Computed values

- GaAlS2Se [Cm], (010) surface, 7.5 Å film: r2SCAN surface energy 0.4 J/m2
- Mg3HfAu4 [P4/mmm], (110) surface, 9.1 Å film: PET-OMAD-S (machine-learned potential) surface energy 1.0 J/m2